Calculated properties

DFT-HSE06 run on Rb4U3O10 [Cmmm] finished: maximum magnitude of the atomic-sphere moment μ(U) = 0.90 μ_B
DFT-HSE06 run on C₁₄H₁₄Cl₂CuN₂ [#2] finished: maximum magnitude of the atomic-sphere moment μ(Cu) = 0.67 μ_B
DFT-HSE06 run on Co₂MgNa₃O₆ [#5] finished: maximum magnitude of the atomic-sphere moment μ(Co) = 1.11 μ_B
DFT-HSE06 run on Y6RuCl10 [P-1] finished: maximum magnitude of the atomic-sphere moment μ(Ru) = 0.17 μ_B
DFT-HSE06 run on CuO₇P₂Zn [#2] finished: maximum magnitude of the atomic-sphere moment μ(Cu) = 0.79 μ_B
DFT-HSE06 run on Na3Mn4F12 [Im-3] finished: maximum magnitude of the atomic-sphere moment μ(Mn) = 4.08 μ_B
DFT-HSE06 run on Cs₂K₂O₄Os [#12] finished: maximum magnitude of the atomic-sphere moment μ(Os) = 0.85 μ_B, maximum magnitude of the atomic-sphere moment μ(O) = 0.13 μ_B
DFT-HSE06 run on MoO₈P₂Pb [#15] finished: maximum magnitude of the atomic-sphere moment μ(Mo) = 1.01 μ_B, maximum magnitude of the atomic-sphere moment μ(O) = 0.25 μ_B
DFT-HSE06 run on CsFeO₇Se₂ [#155] finished: maximum magnitude of the atomic-sphere moment μ(Fe) = 4.02 μ_B, maximum magnitude of the atomic-sphere moment μ(O) = 0.12 μ_B
DFT-HSE06 run on NiCo5O12 [P-1] finished: maximum magnitude of the atomic-sphere moment μ(Co) = 1.03 μ_B
DFT-HSE06 run on AgCu₅F₁₂ [#2] finished: maximum magnitude of the atomic-sphere moment μ(Cu) = 0.82 μ_B, maximum magnitude of the atomic-sphere moment μ(Ag) = 0.62 μ_B
DFT-HSE06 run on MnInIBr2 [P21/m] finished: maximum magnitude of the atomic-sphere moment μ(Mn) = 4.43 μ_B
DFT-HSE06 run on F₇K₂W [#15] finished: maximum magnitude of the atomic-sphere moment μ(W) = 0.47 μ_B
DFT-HSE06 run on C₁₂H₁₀CuN₂O₈ [#2] finished: maximum magnitude of the atomic-sphere moment μ(Cu) = 0.75 μ_B
DFT-HSE06 run on Tl5Cd2Cl12 [C2/m] finished: maximum magnitude of the atomic-sphere moment μ(Tl) = 0.16 μ_B
DFT-HSE06 run on F₆Li₂U [#162] finished: maximum magnitude of the atomic-sphere moment μ(U) = 1.68 μ_B
DFT-HSE06 run on Ca₂FeO₄ [#142] finished: maximum magnitude of the atomic-sphere moment μ(Fe) = 3.45 μ_B
DFT-HSE06 run on FO₅V₃ [#38] finished: maximum magnitude of the atomic-sphere moment μ(V) = 1.53 μ_B
DFT-HSE06 run on Br₄Cl₂Tl₂V [#12] finished: maximum magnitude of the atomic-sphere moment μ(V) = 0.96 μ_B
DFT-HSE06 run on Hg₂Li₃O₆Pt [#12] finished: maximum magnitude of the atomic-sphere moment μ(Pt) = 0.30 μ_B, maximum magnitude of the atomic-sphere moment μ(O) = 0.10 μ_B
DFT-HSE06 run on Cl₂CoK₂N₂O₄ [#2] finished: maximum magnitude of the atomic-sphere moment μ(Co) = 2.62 μ_B
DFT-HSE06 run on Br₈CsIrTl₂ [#10] finished: maximum magnitude of the atomic-sphere moment μ(Ir) = 0.45 μ_B
DFT-HSE06 run on Cr₂Li₃Mn₂O₈ [#2] finished: maximum magnitude of the atomic-sphere moment μ(Mn) = 3.35 μ_B, maximum magnitude of the atomic-sphere moment μ(Cr) = 2.45 μ_B
DFT-HSE06 run on Cl₆MnRb₂Zn [#225] finished: maximum magnitude of the atomic-sphere moment μ(Mn) = 4.47 μ_B